DFT results

4Hb-TaS$_{2}$; optB88-vdW; mean density of states in a window of roughly ±0.4 eV centred on E$_{F}$ 0.530 states/eV per atom
calcium yttrium oxide (CaY$_{2}$O$_{4}$) in Fd$\bar{3}$m, cubic; SCAN0; computed band gap 6.8 eV
HCrO$_{2}$ in Cc, monoclinic, neutral V$_{\mathrm{Cr}}$ center, 32-atom host supercell; DFT-PBEsol (remark: doubtful: the moment doesn't fit the electron count, so bands are partly filled on this k-mesh); net magnetic moment of the simulation cell (spin only) 1.41 μ_B; maximum site-projected spin moment 2.257 μ_B
CoPt$_{4}$ intermetallic, (10$\bar{1}$1) thin film, t$_{film}$ ≈ 7 Å, surface ∥ parent {733}_cubic, outermost Pt → Pd; vdW-DF-cx; mean density of states in a window of roughly ±0.2 eV centred on E$_{F}$ 1.500 states/eV per atom; spin polarization ratio near the Fermi energy -18.15 %; maximum site-projected spin moment 2.001 μ_B
zinc molybdenum nitride (ZnMoN$_{2}$) in P6$_{3}$/mmc, hexagonal, (11$\bar{2}$0) facet, 5.8-Å-thick slab; DFT-r2SCAN; computed direct band gap 0.307 eV
Au$_{2}$PdSn intermetallic in I$\bar{4}$m2, tetragonal, (1 0 0) facet, 4.1-Å-thick slab; DFT-PBEsol; work function φ 4.7 eV
Mg$_{2}$Ga$_{4}$SnGeN$_{8}$ in Amm2, orthorhombic; vdW-DF-cx (remark: doubtful: it includes the strain energy of another functional's geometry); mixing energy relative to MgGa$_{2}$SnN$_{4}$ and MgGa$_{2}$GeN$_{4}$ in the Pmm2 structure 5.853 meV atom⁻¹
TiAl3 in C2/m; DFT-PBEsol (remark: doubtful: it relaxed to a cell whose proportions differ from the given one's by over 8%); mean density of states in a window of roughly ±0.4 eV centred on E$_{F}$ 0.561 states/eV per atom